Computed values

With r2SCAN, we obtain for the (110) surface of half-Heusler TiNiGe (space group F-43m) (9.9 Å film) an IP of 4.3 eV.
Calculations on Y substituting for La in La2Ru3Co (space group R-3m) (1 in 8) with PBEsol+DMFT yield a maximum PM-phase persistent d-shell moment of 0.741 μ_B and a maximum short-time (τ = 0) d-shell moment of 1.618 μ_B.